Computed values

Crystal	Space group	Case	Method	Remark	eQV_zz/h at the ⁷⁵As nucleus [MHz]
zinc-blende GaAs	F-43m	Au on Ga's site, charge 0, spin 1, about C3v symmetry, nucleus: As with 3 Ga at 2.43 to 2.46 Å and 1 Au at 2.53 Å, 2.53 Å from the atom with the most spin, mean of 3 alike	r2SCAN on HSE06 geometries	the ground state is unsure; sensitive to the k-mesh; rough, as it's sensitive to the k-mesh	39.2